DFT results

- clean NiAl(110) slab, C atom (bonded to 3 H and N; one of 8 alike) of intact adsorbed Zr(NMe2)4, coverage 1.08 per nm²: PBEsol ΔSCF on r2SCAN+rVV10 geometries (remark: its lab check passed, but had no case like this) C 1s core-level binding energy relative to EF (calibrated against one experimental peak) 285.30 eV
- CH3CHC(O)CHC/Ru(0001): RPBE//rev-vdW-DF2 (remark: the same calculation in rev-vdW-DF2 missed its lab check) formation energy (gas-phase references: CH4, H2O, H2) 6.11 eV
- isolated system of one neutral nitrogen atom and one neutral titanium atom, lowest electronic state found, head-on collision, by centre-of-mass energy: scalar-relativistic ωB97M-V (remark: not checked against measurements) distance of closest approach r0 at E = 1000 eV 0.3446 Å, distance of closest approach r0 at E = 3000 eV 0.2118 Å
- the reaction Me-amd* → CH3NC(CH3)NCH2* + H* on Al/Ir-terminated IrAl(110), Me-amd: N,N'-dimethylacetamidinate: harmonic transition-state theory on RPBE//rev-vdW-DF2 log10 of the forward rate constant in s⁻¹ at 200 °C 5.4, log10 of the forward rate constant in s⁻¹ at 300 °C 6.7, log10 of the forward rate constant in s⁻¹ at 400 °C 7.6, common logarithm of the rate constant of the back reaction in s⁻¹ per site, at 300 °C and unit coverages 3.1
- SiH2(ads) on TiN(111) with NH termination, one NH on every next nitrogen lattice site, coverage 1.08 per nm², intact: vdW-DF2 (remark: an idealized termination) closest bonding distance of adsorbate Si to surface N 1.76 Å
- 4H-SiC [P63mc], Se on Si's site next to a vacancy of Si, in the lowest form on its migration path: PBEsol (remark: a rival form or path lies close; not checked against measurements) relaxation volume in charge state -2 with the Fermi level at the valence band maximum -0.1 Å^3, ΔV_rel (q = -2, EF = EC) -0.5 Å^3
- polar orthorhombic (Pca21) HfO2 with Ba on 3.12% of the cation sites and compensating vacancies on 1.56% of the O sites, (111) film at 0% biaxial strain, one quasi-random Hf31BaO63 cell, uniform polarization reversal through the tetragonal structure: PBEsol (remark: the same calculation in r2SCAN+rVV10 missed its lab check; the tetragonal structure is distorted; real films switch at far lower fields) intrinsic coercive field from the maximum slope of the switching path, forward 18.2 MV/cm, theoretical intrinsic coercivity from the steepest slope of the polarization-reversal path, backward 7.9 MV/cm
- product complex that precedes separation into WHCl4 and SiCl(NH2)3 in the vapor-phase WCl5 + SiH(NH2)3 reaction, doublet; second reactant: a molecular model of a hydride on nitride; surface modeled: silicon nitride: ωB97X-D3(BJ) W–Cl distance (bond broken in the reaction) 4.17 Å, bond order (Mayer) of the W–Cl bond broken on going from reactants to products 0.00, Si–H distance (bond broken in the reaction) 3.23 Å, bond order (Mayer) of the Si–H bond broken on going from reactants to products 0.00, distance between the W and H atoms that become bonded in the reaction 1.69 Å, bond order (Mayer) of the W–H bond formed on going from reactants to products 0.91
- Pt(111) (clean surface), reaction Hf(OtBu)4 → Hf(OtBu)3* + OtBu* (Hf(OtBu)4 = tetrakis(tert-butoxo)hafnium), 1.67 nm² cell: optB88-vdW//r2SCAN+rVV10 (remark: not checked against measurements; its electronic state is in doubt) ΔE, separated reactants → adsorbed products -2.24 eV
- bare Si(100), with buckled dimers (p(2×2)), C atom (bonded to H, C and S, and to Si of the surface; one of 2 alike) of intact adsorbed thiophene, coverage 0.85 per nm²: r2SCAN+rVV10 d(C–H) 1.09 Å, carbon–carbon bond length 1.56 Å, d(C–S) 1.83 Å, C(adsorbate)-Si(surface) bond distance 1.96 Å, height along the surface normal, measured from the adsorbate-free slab's topmost heavy atom 1.4 Å
- adsorbate-free Au(111) surface, ordered monolayer of the thiol C7H8S (R-SH → RS* + ½ H2, R = benzyl), 3.92 molecules per nm², 2 per cell: r2SCAN+rVV10 on rev-vdW-DF2 geometries (remark: not checked against measurements; without the metal adatoms that real thiolates bind; without the herringbone reconstruction) SAM formation energy per molecule vs the unfunctionalized surface and gas-phase precursor (negative if exothermic) -1.04 eV
- a-InGaZnO4, In atom (neighbours O at 2.13, 2.17, 2.19, 2.20 and 2.26 Å; H at 1.97 Å; nearest metal Zn at 3.14 Å; 1.97 Å from the defect) at an O vacancy holding one H (charge +1; as H on metal; the missing O was bonded to 3 In and 1 Ga; nearest metals In at 2.1 Å, In at 2.2 Å, Ga at 2.3 Å, In at 2.3 Å and Ga at 3.3 Å): LAK on r2SCAN geometries (remark: such values missed their lab check, which had only other elements; a learned potential made the glass) indium-115 quadrupolar coupling C_Q -111 MHz, quadrupolar asymmetry parameter ηQ 0.16